Computed values

LDA predicts that WIr (P4/nmm) has a computed bandgap energy of 0.0 eV. HSE06 gives GeC₂O₄ (C2/c) a computed smallest valence-to-conduction band gap at the same k-point of 4.075 eV. PBEsol gives Mo₃C₂P (R32) a polycrystalline longitudinal sound velocity of 8.223 km s⁻¹, a transverse sound velocity vt of the polycrystalline aggregate of 4.766 km s⁻¹ and an elastic Debye temperature θD of 696.1 K. PBEsol gives Ba2SrCaSe4 (P2/m) a volume of 31 A^3/atom.